Computed values

| Crystal | Space group | Functional | E_form [eV per atom] |
|---|---|---|---|
| W8B6C5 | R-3m | r2SCAN meta-GGA | -0.25 |